Simulation summary

* O interstitial near the amorphous ZrO2/amorphous Al2O3 interface, interface 1, depth 5.5 Å into a-Al2O3, CN(Al) = 2 and CN(O) = 1 for charge 0, CN(Al) = 4 for charge -2: HISS (remark: one site in one model; a metastable level in HSE06; includes a wider rearrangement of the stack; the same calculation in HSE06 missed its lab check) ε(-1/-2) − E_VBM, a-ZrO2 2.26 eV